DFT results

compound	system	method	remark	barrier height along the sliding path [meV per unit cell]	sliding energy barrier per unit area [meV/Å²]
2L α-In2Se3 (tetrahedral sides outward, AbBcA/BaCcB → AbBcA/CbAaC sliding)	at -4% biaxial strain, sites lettered from the bottom, anions in capitals	DFT (LDA)	not checked against measurements; a layer's own planes slip at some shifts, so it may keep its form only by symmetry; a change to the β form may be easier than sliding	18.63	1.473